Computed values

Within PBEsol, ordered Fe₂NiIn₀.₅Ga₀.₅ [P4̄m2, No. 115] is found to have a total magnetic moment per atom of 1.2 μB per atom. Ru₂Ir₉Co [P4/mmm, No. 123] (at 1.5 GPa) was studied in SCAN+rVV10, where its total magnetic moment per atom equals 0.2 μB per atom. Within rMS-RPBEl, La5TiSe4 [I4/m] is found to have a total magnetic moment per atom of 0.5 μB per atom. Ba₃FeNb₂O₉ [P3̄m1, No. 164] was studied in AM05, where its total magnetic moment per atom equals 0.3 μB per atom. CuAl2-type Fe₂B was studied in LDA, where its total magnetic moment per atom equals 0.7 μB per atom. When it is measured, the saturation moment per atom is 1.27 μB (CuAl2 type). Mo₅Fe₃ [Cmmm, No. 65] was studied in TASK, where its total magnetic moment per atom equals 0.9 μB per atom. BaMn₂As₂O [P4/mmm, No. 123] (spins up-up-down) was studied in PBEsol, where its total magnetic moment per atom equals 0.4 μB per atom. Within WC, LaFeO3 [R-3c] (spins parallel) is found to have a total magnetic moment per atom of 0.6 μB per atom. Measurements on LaFeO3 (orthorhombic perovskite, Pnma) find a saturation moment per atom of 0.0088 μB (single crystal, in a saturating field, weak ferromagnetic moment of canted antiferromagnet).